Calculated properties

Task: estimate the PET-MAD-S 1.6 (machine-learned potential) result for Cu2SnTe3 in Cmc21.
Answer: volume 28.8 Å³ per atom

Task: estimate the HSE06+BSE result for Ca1 Cl4 Mn1 in P2/m, monoclinic.
Answer: binding energy of the lowest direct exciton 1.177 eV, energy of the lowest bright exciton 5.058 eV and refractive index at 589 nm with excitons 1.773

Task: estimate the MACE-MPA-0 (machine-learned potential) result for AgHgInTe3 in Cm.
Answer: shear modulus (Hill average) 11.32 GPa, Young's modulus (Hill average) 30.68 GPa, Poisson's ratio (Hill average) 0.355, longitudinal speed of sound in a polycrystal 2.840 km/s, transverse speed of sound in a polycrystal 1.347 km/s and elastic Debye temperature 137.0 K

Task: estimate the PET-OMat-S (machine-learned potential) result for Ga1 In2 N3 Ni9 in P-3m1, trigonal.
Answer: volume 11.3 Å³ per atom